crystal & space group & functional & boron 2p occupation number per atom & EF-referenced center of mass of the occupied B 2p partial DOS [eV] \\
\hline
Pt7InB2 & C222 & DFT (r2SCAN) & 2.5 & -5.19 \\